Calculated properties

1. Mg2CdZnO4 in No. 115: optPBE-vdW G_VRH 35.19 GPa, E_Hill 95.59 GPa, stiffness matrix element C11 180.5 GPa, stiffness matrix element C12 56.74 GPa, stiffness matrix element C13 100.8 GPa
2. Ag2Fe2SeTe3 in C2: DFT-PBEsol (remark: not the ground state) net magnetization 0.70 μB per atom